Computed values

crystal & symmetry & system & lab value & method & remark & result \\
\hline
Ni$_{3}$TeP$_{3}$Cl$_{3}$ & R3 & - & - & DFT (LDA) & - & DOS within ~0.2 eV of E$_{F}$ 0.626 states/eV per atom \\
SnSi$_{3}$O$_{8}$ & C2/m & - & - & DFT-PBEsol & - & volume per atom 8.8 Å³ per atom \\
2H delafossite copper gallium oxide & - & - & CuGaO2 (R-3m): density = 6.034 g/cm³ (X-ray) & DFT (LDA) & - & crystallographic density D$_{x}$ 6.507 g/cc; average nearest-neighbor distance 1.858 Å; length of lattice vector a 2.935 Å; c 11.31 Å; mean Ga-site bond distance (CN = 6) 1.971 Å \\
RbGaO$_{2}$ & Fd$\bar{3}$m & -2% biaxial strain in the (001) plane & - & DFT-PBEsol & - & strain energy per atom 1.930 meV/atom \\
cadmium(II) sulfide (CdS) & P6$_{3}$mc & +1% biaxial strain in the (10-10) plane & unstrained CdS (wurtzite, zincblende): hole mass = 0.8 m_e (300 K) & DFT-PBE & - & direction-averaged hole mass m$_{h}$ (harmonic mean) 0.318 m_e; strain energy per atom 1.020 meV/atom; avg. in-plane stress (+ = tension) 0.775 GPa \\
cubic cesium tin tribromide & - & - & - & DFT-PBEsol & doubtful: the gap is so narrow that the bands may be inverted & direction-averaged hole mass m$_{h}$ (harmonic mean) 0.027 m_e \\
WSSe & - & nanosheet, +1.5% biaxial strain in its plane & - & DFT-PBEsol & - & lowest Γ-point phonon frequency excluding acoustic modes (imaginary reported as negative) 200.5 cm⁻¹ \\
Na3VAs2Cl2 & Fmm2 & at 0.5 GPa & - & vdW-DF-cx & doubtful & electron effective mass 2.57 m_e \\